DFT results

According to PBEsol, GaAl4P2As3 [No. 160] has an isotropic aggregate VS of 3.481 km s⁻¹ and a Debye characteristic temperature from elastic data of 412.4 K. According to r²SCAN, Y4SiAs2Se [No. 119] has a formation energy of -1.69 eV per atom. According to HSE06, CsLiCdTe2 (100) [No. 119] (9.2 Å slab) has a calculated electronic band gap of 2.63 eV. At the PET-OMat-S (machine-learned potential) level, In_Mn in MnSe [No. 129] (1 of 16 replaced) (remark: doubtful: it includes the strain energy of another functional's geometry) shows a substitutional energy of 0.05 eV. According to PBEsol, V_Fe (q = 0) in FeNiSnO4 [No. 74] (supercell of 28 atoms) has a near-Fermi-level density of states (DOS, window half-width ≈ 0.4 eV) of 0.323 states/eV per atom, a spin polarisation in the vicinity of the Fermi level of -76.23 %, a net μ_spin per cell of 6.007 μB and a maximum site-projected spin moment of 3.455 μB. According to PBEsol, In5Ga2Sb7 [F222] has a near-Fermi-level density of states (DOS, window half-width ≈ 0.4 eV) of 0.422 states/eV per atom. At the r2SCAN-L level, CaMg4Ag2 (001) [No. 136] (6.8 Å slab) shows a calculated electronic band gap of 0.00 eV. According to r2SCAN+SOC, Ta5Rh (010) [No. 65] (6.8 Å slab) has a work function φ of 4.81 eV. At the PBEsol level, zinc-blende ZnPo (110) (15.5 Å slab) shows an electron affinity (EA) of 4.17 eV. According to HSE03, Ir_Pt (next to 6 Al and 3 Zr) in ZrPtAl [No. 190] (1 of 12 replaced) has a near-Fermi-level density of states (DOS, window half-width ≈ 0.4 eV) of 0.364 states/eV per atom. Measurements on CeNi2Si2 (I4/mmm) find a band gap of 0 eV (a metal, no gap). At the HSE06 level, CeNi2Si2 [I4/mmm] shows a calculated electronic band gap of 0.00 eV. According to r²SCAN, Fe5CoPt4 (110) [No. 47] (4.3 Å slab) has a net spin moment of 2.02 Bohr magnetons per atom.